Measurements on GeO2 (phase not stated) find a formation enthalpy of -131.7 kcal/mol (298 K). When α-cristobalite GeO2 (#92) is calculated with DFT-r2SCAN (remark: doubtful: it includes the strain energy of another functional's geometry), the formation energy is -1.77 eV per atom. We ran DFT-PBE on a neutral silver-on-scandium antisite defect (Ag_Sc) in ScAgO2 (#194) (32-atom cell) (remark: doubtful: the moment doesn't fit the electron count, so bands are partly filled on this k-mesh) and found that its net spin moment of the cell is 1.625 μB and its largest spin moment on one atom is 0.512 μB. We ran MACE-MPA-0 (machine-learned potential) on MgCdZnO3(11-20) surface (#156) (6.6 Å film) and found that its surface energy is 0.86 J/m². When Ba2AgSb (#225) is calculated with PBE+D3(BJ), the volume is 35.0 Å³ per atom. We ran PET-OMat-S (machine-learned potential) on Ni substituting for Al (next to 6 Al and 6 Mg) in MgAl2 (Cmcm) (1 in 24) and found that its substitution energy is -0.89 eV. When a neutral silicon-on-manganese antisite defect (Si_Mn) in B20 MnSi (#198) (32-atom cell) is calculated with DFT-r2SCAN, the density of states within about 0.4 eV of the Fermi level is 0.507 states/eV per atom, the spin polarisation near the Fermi level is -23.59 %, the net spin moment of the cell is 24.71 μB and the largest spin moment on one atom is 1.970 μB. When TaNbS2Se2 (#12) is calculated with DFT (LDA), the density of states within about 0.2 eV of the Fermi level is 0.512 states/eV per atom. We ran DFT-PBE on In3PAsSb(100) surface (#44) (4.4 Å film) and found that its calculated smallest direct gap is 0.960 eV.